First-principles data

HSE06-D3(BJ)//r²SCAN+rVV10 predicts that the reaction O-GaMe2* + glycol → O-GaMe(OCH2CH2OH)* + CH4 (co-reactant's ligand exchange; following O-H* + GaMe3 → O-GaMe2* + CH4; the grafted Ga is bonded to one O and one OH of the surface) on OH-terminated α-cristobalite SiO2(101) with 4.9 OH nm⁻² as single silanols (lateral cell size 1.63 nm²) (remark: not checked against measurements; includes a rearrangement of the surface) has an adsorption energy before reaction (negative if bound) of -1.23 eV.